(101̄0) face of GaN with one F adsorbed on each topmost Ga site and one H on each topmost N site, etch step *NH + HF(g) → F (on 1 Ga) + *NH-H (HF splitting its H-F bond), 0.99 nm² surface cell by HSE06-D3(BJ)//r²SCAN+rVV10 → calculated Eg of the thin slab before reaction, surface states included 3.85 eV, pre-reaction highest occupied energy level of the slab with respect to vacuum -8.71 eV, pre-reaction lowest unoccupied energy level of the slab with respect to vacuum -4.86 eV, calculated thin-slab energy gap at the reaction saddle point, taking surface states into account 3.86 eV, calculated post-reaction thin-slab bandgap (products adsorbed, surface states included) 3.86 eV
loss of one H atom from adsorbed CH₃CNCH₂ to the Ni/Si-terminated NiSi(111) surface, leaving CH₂CNCH₂* and H* by RPBE//rev-vdW-DF2 → intrinsic activation energy of the surface step, from the adsorbed reactant 1.20 eV
•N≡Ga3 center near the Si₃N₄ interface with polar GaN surfaces, 1.0 Å into the GaN from interface 2, the N face, (000-1), of GaN against Si3N4, total charge 0, reaction: among the atoms of N• + H2, a step that breaks N-Si and forms N-H and Si-N by HSE06 + transition-state theory with a kT/h prefactor (remark: one path at one site in one model; a more direct path may be much lower; the dangling bond's spin starts on another atom; not checked against measurements) → log10(kf/s⁻¹) with zero-point energy correction at 125 °C -0.1, log10(kf/s⁻¹) with zero-point energy correction at 400 °C 5.4
adsorbate-free Co(0001) surface, ordered monolayer of the alkyne C10H18 (R-C≡CH → RCC* + ½ H2, R = octyl), coverage 4.76 molecules nm⁻², 1 per surface cell by optB88-vdW on rev-vdW-DF2 geometries (remark: this kind of calculation missed its lab check; such changes were mostly too negative; noisy by about 0.05 eV) → work-function modification Δϕ due to the coating -1.31 eV
a-TiO₂ with an OH site density of 4.1 sites/nm², MoCl5 adsorbed on a full inhibitor layer of (dimethylamino)trimethylsilane (bound by SiMe3(NMe2) + H* → SiC3H9* + C2H7N; 3.4 per nm²), less one molecule per cell,, 1.46 nm² supercell, gas pressure 10 Pa by transition-state theory on optB88-vdW//r²SCAN+rVV10 (remark: not checked against measurements; one patch of a glass that a learned potential made; with estimated vibrations) → log10 of the equilibrium fractional coverage by the intact molecule at 400 °C, ignoring reactions -7.4
a regular O atom near the interface of amorphous Al2O3 on amorphous In3GaZn2O8, 2.8 Å into the amorphous In3GaZn2O8 from interface 2, total charge +1, reaction: O-H → H on another O, sought towards the channel's middle by DFT (r2SCAN) (remark: one path at one site in one model; only H's modes are counted; not checked against measurements) → zero-point energy contribution to the forward reaction barrier for hydrogen (¹H) -0.136 eV, ΔE_ZPE‡ (forward, D) -0.096 eV, zero-point correction to the reverse barrier with hydrogen -0.138 eV, ZPE(transition state) − ZPE(final state) for deuterium -0.098 eV, zero-point vibrational energy (ZPVE) correction to the energy of reaction, with H 0.002 eV, ZPE(final state) − ZPE(initial state), D isotope 0.001 eV
HfCd (P4/nmm), r2SCAN structure by r²SCAN + Boltzmann transport with a constant relaxation time (remark: this method missed its lab check on Hall coefficients for a constant mean free path; a component's sign depends on the scattering that is assumed) → ordinary low-field Hall coefficient RH for B ∥ a at 295 K (negative for electrons) 5.19 ×10⁻¹⁰ m³/C, initial slope dρ_H/dB of the ordinary Hall resistivity at 295 K for B ∥ c (negative if electron-like) 0.194 ×10⁻¹⁰ m³/C, ordinary Hall coefficient R0 in the weak-field limit at 295 K, averaged over directions (negative for electron-like carriers) 3.52 ×10⁻¹⁰ m³/C
OAc⁻ + Rh(OAc) fragmentation channel in DEA to gaseous Rh(OAc)₂ by r²SCAN-D4//ωB97X-D3(BJ) (remark: not checked against measurements) → reaction threshold energy from thermochemistry at 0 K 1.15 eV
dicobalt hexacarbonyl tert-butylacetylene adsorbed on bare CoSi2(111), ending in a Si-Co-Si trilayer, intact molecule, surface coverage 0.91 nm^-2 by rev-vdW-DF2 (remark: not checked against measurements) → Ead (negative values indicate attraction to the surface) -0.86 eV
*CH₃NC(CH₃)NCH → *CH₃NC(CH₃)NC + *H over Ru(0001) by harmonic transition-state theory on RPBE//rev-vdW-DF2 → log10 of the rate constant of the forward reaction in s⁻¹ at 200 °C 8.4, log10 of the rate constant of the forward reaction in s⁻¹ at 300 °C 9.2, log10 of the rate constant of the forward reaction in s⁻¹ at 400 °C 9.7, common logarithm of the rate constant of the back reaction in s⁻¹ per site, at 300 °C and unit coverages 6.6
C_ad on free-standing ML 2H-MoSe₂ by r²SCAN+rVV10 (remark: the same atoms are lower as another defect; not checked against measurements) → binding energy of the free neutral atom to the sheet (positive if bound) 2.30 eV
reaction MoO2Cl2(g) + 2 NH3(g) → Mo(s) + N2(g) + 2 HCl(g) + 2 H2O(g) by optB88-vdW//rev-vdW-DF2 (remark: this method missed its lab check, putting depositions too far uphill) → electronic reaction energy ΔEr 2.39 eV, reaction Gibbs energy at 200 °C with all gaseous species at partial pressures of 1 bar 0.90 eV, reaction Gibbs energy at 300 °C with all gaseous species at partial pressures of 1 bar 0.64 eV, reaction Gibbs energy at 400 °C with all gaseous species at partial pressures of 1 bar 0.38 eV